crystal  case  method  remark  result
gaseous WEtF5⁺  doublet, cation of: ethylpentafluorotungsten  ωB97X-D3(BJ)  -  Hirshfeld charge q(W) 1.10 e; sum of Hirshfeld atomic charges over the CH2CH3 ligand 0.37 e; lowest net atomic charge on F from Hirshfeld population analysis -0.10 e; highest Hirshfeld charge on any F atom -0.06 e; Hirshfeld spin population on the W atom 0.21; Hirshfeld spin on the Et ligand 0.70
gaseous WCl5(OEt)⁺  doublet, cation of: pentachloro(ethoxo)tungsten  ωB97X-D3(BJ)  the ion is at best metastable  Hirshfeld charge q(W) 0.64 e; lowest net atomic charge on Cl from Hirshfeld population analysis -0.04 e; highest Hirshfeld charge on any Cl atom 0.06 e; Hirshfeld charge of the OEt ligand 0.18 e; Hirshfeld spin population on the W atom 0.01; minimum Hirshfeld spin population on any Cl atom 0.00
gaseous WClBr2⁺  triplet, cation of: dibromochlorotungsten  ωB97X-D3(BJ)  a ground state's spin is unsure  Hirshfeld charge q(W) 0.64 e; Hirshfeld charge q(Cl) 0.10 e; lowest net atomic charge on Br from Hirshfeld population analysis 0.11 e; highest Hirshfeld charge on any Br atom 0.15 e; Hirshfeld spin population on the W atom 1.80; Hirshfeld spin population on the Cl atom 0.01
gaseous WCl3⁻  quintet, anion of: tungsten trichloride  ωB97X-D3(BJ)  -  Hirshfeld charge q(W) 0.11 e; lowest net atomic charge on Cl from Hirshfeld population analysis -0.38 e; highest Hirshfeld charge on any Cl atom -0.35 e; Hirshfeld spin population on the W atom 3.52; minimum Hirshfeld spin population on any Cl atom 0.14; highest Hirshfeld atomic spin density on any Cl atom 0.17
gaseous W(O)H2  name: dihydridooxotungsten  ωB97X-D3(BJ)  -  Hirshfeld charge q(W) 0.57 e; Hirshfeld charge q(O) -0.30 e; Hirshfeld charge per H atom -0.14 e; Hirshfeld spin population on the W atom 2.00; Hirshfeld spin population on the O atom -0.04; integrated spin density on each H atom (Hirshfeld partitioning) 0.02
gaseous WOF4(NHMe2)⁻  doublet, anion of: (dimethylamine)tetrafluorooxotungsten  ωB97X-D3(BJ)  -  Hirshfeld charge q(W) 0.60 e; Hirshfeld charge q(O) -0.40 e; lowest net atomic charge on F from Hirshfeld population analysis -0.32 e; highest Hirshfeld charge on any F atom -0.30 e; Hirshfeld charge on the dimethylamine ligand 0.04 e; Hirshfeld spin population on the W atom 0.83
gaseous WF6(PMe3)  name: hexafluoro(trimethylphosphine)tungsten  ωB97X-D3(BJ)  -  Hirshfeld charge q(W) 0.82 e; lowest net atomic charge on F from Hirshfeld population analysis -0.21 e; highest Hirshfeld charge on any F atom -0.20 e; Hirshfeld charge on the trimethylphosphine ligand 0.41 e
gaseous WS⁺  quartet, cation of: tungsten monosulfide  ωB97X-D3(BJ)  -  Hirshfeld charge q(W) 0.87 e; Hirshfeld charge q(S) 0.13 e; Hirshfeld spin population on the W atom 3.24; Hirshfeld spin population on the S atom -0.24
gaseous W(CO)2(NO)  name: dicarbonyl(nitrosyl)tungsten  ωB97X-D3(BJ)  -  Hirshfeld charge q(W) 0.41 e; algebraically smallest Hirshfeld charge of an individual carbon monoxide ligand -0.12 e; most positive Hirshfeld charge on a single CO ligand -0.09 e; Hirshfeld charge on the nitrosyl ligand -0.20 e; Hirshfeld spin population on the W atom 0.36; minimum Hirshfeld spin population on a single CO ligand 0.06